crystal & symmetry & case & method & local magnetic moment on Cr in the transition state [Bohr magnetons] \\
\hline
NbB$_2$ (niobium diboride) & P6/mmm, #191 & Cr diffusion via vacancies, substitutional on the Nb site, paired with V_Nb & PBEsol on r²SCAN geometries & 0.63 \\